Calculated properties

| Compound | Case | Functional | Remark | Free-hole density normalized to the dopant density (p/N_dop) |
|---|---|---|---|---|
| Si3Ge (P-4m2) with In on 2.08% of the Ge sites (2.5×10²⁰ cm⁻³) | ordered alloy, periodic array of neutral dopants, at the undoped r2SCAN lattice, no spin-orbit coupling | DFT (r2SCAN) | not checked against measurements | 1 |